Calculated properties

| Compound | Symmetry | System | Theory | Remark | Result |
|---|---|---|---|---|---|
| gaseous GaO⁺ | - | triplet, cation of: gallium monoxide | ωB97M-V//ωB97X-D3(BJ) | the singlet is spin-contaminated, so the true gap is probably about twice this | electronic energy of the singlet relative to the triplet 0.39 eV |
| aqueous ligand substitution [Sn(OH)4(H2O)2] + HF → [SnF(OH)3(H2O)2] + H2O | - | - | ωB97M-V/SMD//B3LYP-D4 with no outer waters | not checked against measurements, and ωB97M-V/SMD's mean absolute error on binding constants is 8.1 log units | log10 of the equilibrium constant at 25 °C 8.4; standard Gibbs energy of reaction at 25 °C -48.2 kJ/mol |
| electron-impact ion-pair formation from gas-phase Se(SH)2 yielding Se(SH)⁺ and SH⁻ | - | - | B2GP-PLYP-D3(BJ)//ωB97X-D3(BJ) | not checked against measurements; a ground state's spin is unsure | thermochemical threshold energy at 0 K 8.95 eV |
| Zn/Sn co-substituted wurtzite AlN with cation-site fractions of 4.17% Zn and 4.17% Sn | - | zero stress, single Al44Zn2Sn2N48 SQS, monodomain state | DFT (LDA) | not checked against measurements | piezoelectric constant e33 1.61 C/m²; piezoelectric constant e31 -0.66 C/m²; piezoelectric constant e15 -0.38 C/m²; piezoelectric constant e31,f of a clamped film -1.15 C/m² |
| bare α-Al2O3(0001) | - | ordered monolayer of the sulfonic acid C6H6O3S (R-SO3H → RSO3* + H*, R = phenyl, H* on a surface anion) | BEEF-vdW on rev-vdW-DF2 geometries | this kind of calculation missed its lab check; at one density or more, includes a rearrangement of the surface | packing density with the lowest energy per molecule (out of 2.56, 3.41 and 5.11) 3.41 molecules/nm² |
| Si(100)-(2×1):H with one H bonded to each Si of every dimer | - | band of the bend of SiH bonded to three Si (2 modes per cell) at the reacting site before the step Si-H* + HfCl4 → Si-HfCl3* + HCl, 1.2 nm² surface cell | r2SCAN+rVV10 | not checked against measurements; this method's intensities are noisy on Si and Ge, and weak ones by twofold or more | infrared intensity (per cell, field normal to the surface) 0.9 km/mol |
| 4H-SiC | #186 | Ni_{i} center, 4H polytype, charge +1, spin 1/2, about Cs symmetry, nucleus: Si with 4 C at 1.85 to 2.06 Å and 1 Ni at 2.22 Å, 2.22 Å from the atom with the most spin, mean of 2 alike | DFT-HSE06 | - | net spin on the atom (in its Voronoi cell) 0.000 electrons; net s spin on the atom (in its PAW sphere) -0.002 electrons; net p spin on the atom (in its PAW sphere) -0.003 electrons; net d spin on the atom (in its PAW sphere) 0.004 electrons |
| bare Ru(0001) | - | methanethiol adsorbed, 1.01 nm² cell | r2SCAN+rVV10 | - | molecular adsorption energy (negative if bound) -1.80 eV |